First-principles data

We ran DD-PBE0 on HSE06 geometries on K on Ga's site in wurtzite GaN [P63mc] (charge +1, spin 3/2, about Cs symmetry, nucleus: Ga with 4 N at 1.93 to 1.95 Å, 1.95 Å from the atom with the most spin, mean of 2 alike) (remark: a state with opposed spins is lower; the ground state is unsure) and found that its nuclear quadrupole coupling constant (NQCC) of gallium-69 is 16.9 MHz and its spin density integrated over the atom's Voronoi cell is -0.007 electrons. We ran PBEsol on HSE06 geometries on a Be–vacancy defect pair (Be_Ga–V_Ga) in beta-Ga2O3 (charge -1, spin 1/2, on the Ga site with 4 O at a mean 1.84 Å and the Ga site with 6 O at a mean 2.00 Å, about C1 symmetry, nucleus: Ga with 4 O at 1.80 to 1.97 Å, 2.78 Å from the atom with the most spin) (remark: this charge is never the stable one; the ground state is unsure) and found that its nuclear quadrupole coupling constant (NQCC) of gallium-69 is 45.5 MHz and its spin density integrated over the atom's Voronoi cell is 0.000 electrons.